Simulation summary

formula, symmetry, system, method, remark, result
Ge2SnSi3C6, P1, -, PBEsol+D3(BJ), doubtful: it includes the strain energy of another functional's geometry, E_form 0.47 eV per atom
NaFeH3, P6_3/mmc, spins parallel, AM05, -, volume per atom 10.1 Å^3/atom